- NaCu2LaAs2 (space group P-3m1): PET-OMAD-S (machine-learned potential) (remark: without LO-TO splitting) ω_max(Γ) 211 cm⁻¹
- ZrVS3Se (space group Pm), -1.5% uniaxial strain along [010]: vdW-DF calculated energy gap 0.0 eV
- Rh₃IrAl₄ (space group P4/mmm), biaxial ε_∥ = +2%, (110) plane: hybrid DFT (HSE06) density of electronic states g(E) within roughly 0.2 eV on either side of the Fermi level 0.174 states/eV per atom, total energy per atom referenced to zero strain 13.34 meV/atom, mean in-plane stress σ_∥ (positive = tensile) 7.718 GPa
- Ni₂BrCl₃ (space group P1̄), ordered P1̄ structure with 50% unlike-atom pairs: hybrid DFT (HSE06) calculated energy gap 2.4 eV
- Pb4Sn3S6Se (space group Cm), at 4 GPa: DFT (PBEsol) unit-cell edge length a 13.49 Å, b lattice parameter 4.063 Å, lattice parameter c 12.19 Å, mass density 7.281 g/cm^3, average distance from each atom to its closest neighbor 2.836 Å, d_min(Sn–first shell) 2.772 Å
- Sb₂Te₃ (space group P3̄m1), under uniaxial strain of +3% in the [11̄00] direction: SCAN+rVV10 total energy per atom referenced to zero strain 5.142 meV/atom, uniaxial tensile stress (negative in compression) 1.636 GPa
- Cs₆H₄ClF (space group C2/m): hybrid DFT (HSE06) (remark: doubtful) directionally averaged hole effective mass (harmonic mean) 1.742 m0
- inverse Heusler Fe₂CoGe, biaxial ε_∥ = -1%, (110) plane: DFT (PBEsol) calculated energy gap 0.0 eV
- Si2H6O2S (space group Cmcm): HSE06+D3 calculated energy gap 4.7 eV
- HfNiAl (space group P6̄2m), under uniaxial strain of -3.6% in the [11̄00] direction: DFT (r2SCAN) calculated energy gap 0.0 eV
- Mn₈Ge (space group I4/mmm), biaxial ε_∥ = +1.6%, (001) plane: DFT (PBEsol) cell volume per atom 11 Å³/atom
- beta-WP₂, +2.4% shear deformation between [100] and [001]: TM density of electronic states g(E) within roughly 0.2 eV on either side of the Fermi level 0.181 states/eV per atom